MnKCsF4 (space group I4mm)
functional: r2SCAN+U
average volume per atom: 18.4 A^3/atom

Bi3Sr2BaNa3 (space group Amm2)
functional: r2SCAN+rVV10
electron occupation of the 5p subshell per barium atom: 6.0
centroid of the occupied Ba 5p PDOS (E_VBM = 0): -13.65 eV
electron occupation of the 6s subshell per bismuth atom: 1.8
centroid of the occupied Bi 6s PDOS (E_VBM = 0): -9.70 eV
electron occupation of the 6p subshell per bismuth atom: 4.9
centroid of the occupied Bi 6p PDOS (E_VBM = 0): -1.13 eV